Simulation summary

HfTi₃(100) (#44), 4.5 Å film by revPBE => density of states N(E) averaged over approximately EF ± 0.2 eV 1.700 states/eV per atom
Fe₇Co (#229), neutral antisite Fe on the Co sublattice, 32-atom cell, Fe-rich by DFT (r2SCAN) (remark: doubtful: it includes the strain energy of another functional's geometry) => ΔEf 0.0 eV
RuNi(110) (#123), 16.5 Å film by DFT-PBE => surface energy γ 2.5 J/m^2
InGaAlAs₃, slab cut parallel to the (010) plane, about 10 Å thick ({100} on the underlying tetragonal axes), with P for the outermost As by HSE06@PBE => computed minimum direct band gap 1.576 eV
rutile-type RuO₂, neutral interstitial C, 24-atom cell, O-rich by DFT-PBEsol => ΔEf 3.4 eV
Fe3Co3PdPt2Ni3 (Pm) by DFT-PBEsol => volume per atom 12 Å³ per atom
Sc₂YInO₆ (#146) by DFT-PBE (remark: doubtful: it includes the strain energy of another functional's geometry) => ΔEf -3.0 eV atom⁻¹
Ti5CoIn2N2 (I4/mmm), Zr substituting for Ti (site 2 of 2), 5% Zr by DFT-PBEsol (remark: not the ground state) => density of states N(E) averaged over approximately EF ± 0.4 eV 0.973 states/eV per atom, spin polarization near the Fermi level -7.44 %, net spin magnetic moment per cell 3.85 Bohr magnetons, max. atomic spin moment ms 0.520 Bohr magnetons
YGa₂ (#191) by DFT-PBEsol => density of states N(E) averaged over approximately EF ± 0.2 eV 0.421 states/eV per atom, mean magnitude of the group velocity on the Fermi surface 6.373 10⁵ m/s
L10 NiFe(110) (#123), 8.7 Å film by DFT-PBEsol => density of states N(E) averaged over approximately EF ± 0.2 eV 0.869 states/eV per atom, spin polarization near the Fermi level -56.60 %, max. atomic spin moment ms 2.894 Bohr magnetons
BaNi₂P₂(100) (#139), 5.9 Å film by vdW-DF-C09 => electron work function 3.0 eV
CoAg(112̄0) (#187), 9.3 Å film by DFT-PBEsol (remark: doubtful) => magnetic moment 0.9 Bohr magnetons per atom